Simulation summary

According to GGA-PBE, Ge₃Si₃N₈ in C2, #5 (+2.4% biaxial strain in the (010) plane) (remark: doubtful) has a directional harmonic mean hole mass ⟨1/mh*⟩⁻¹ of 1.473 m0 and a strain-induced change in total energy of 11.85 meV/atom. According to GGA-PBE, TiSc₂SrO₆ in R32, #155 (remark: doubtful) has a directional harmonic mean hole mass ⟨1/mh*⟩⁻¹ of 1.684 m0. According to GGA-PBEsol, PbSc₂MgO₆ in Imm2, #44 has a directional harmonic mean hole mass ⟨1/mh*⟩⁻¹ of 0.950 m0. According to GLLB-SC, SnF₂Br₂ in Cmmm, #65 (remark: doubtful) has a directional harmonic mean hole mass ⟨1/mh*⟩⁻¹ of 3.404 m0. According to GGA-PBEsol, Ti₂ZrHfO₈ in Cmm2, #35 (-1% uniaxial strain along [100]) has a directional harmonic mean hole mass ⟨1/mh*⟩⁻¹ of 2.316 m0, a strain-induced change in total energy of 1.438 meV/atom and a tension-positive uniaxial stress of -3.989 GPa. At the PBE+D3(BJ) level, HfSn₂S₆ in P3̄m1, #164 shows a directional harmonic mean hole mass ⟨1/mh*⟩⁻¹ of 0.845 m0. At the PBEsol+D3 level, CSiO4 in I41md (+2.4% uniaxial strain along [110], other dimensions held) shows a directional harmonic mean hole mass ⟨1/mh*⟩⁻¹ of 1.998 m0. According to r²SCAN+D3(BJ), Hg₂SO₄ in P2/c, #13 (-2% biaxial strain in the (001) plane) has a directional harmonic mean hole mass ⟨1/mh*⟩⁻¹ of 0.513 m0, a strain-induced change in total energy of 2.732 meV/atom and a mean in-plane stress σ∥ (positive = tensile) of -1.088 GPa. At the RPBE+D3 level, Ca2MgH4P2O10 in P-1 (+2% biaxial strain in the (001) plane) (remark: doubtful) shows a directional harmonic mean hole mass ⟨1/mh*⟩⁻¹ of 3.245 m0. According to GGA-PBEsol, γ-Si₃N₄ (-2.4% biaxial strain in the (001) plane) (remark: doubtful) has a directional harmonic mean hole mass ⟨1/mh*⟩⁻¹ of 0.679 m0. At the GGA-PBE level, Sr2Bi2O5 in P21/c (on the lattice of Ba2Bi2O5) (remark: doubtful) shows a directional harmonic mean hole mass ⟨1/mh*⟩⁻¹ of 1.499 m0. At the r²SCAN+D4 level, AlGa₄InP₆ in R3, #146 shows a directional harmonic mean hole mass ⟨1/mh*⟩⁻¹ of 0.307 m0. According to GGA-PBEsol, Cd₂Mg₃O₅ in Immm, #71 has a directional harmonic mean hole mass ⟨1/mh*⟩⁻¹ of 1.504 m0. At the rev-vdW-DF2 level, NaScH₂F₂ in R3m, #160 (remark: doubtful) shows a directional harmonic mean hole mass ⟨1/mh*⟩⁻¹ of 2.485 m0. According to optB88-vdW, PbZrCa₂O₆ in Fm3̄m, #225 has a directional harmonic mean hole mass ⟨1/mh*⟩⁻¹ of 1.329 m0. According to GGA-PBEsol, Al₅GaN₃P₃ in Cm, #8 (remark: doubtful) has a directional harmonic mean hole mass ⟨1/mh*⟩⁻¹ of 0.415 m0.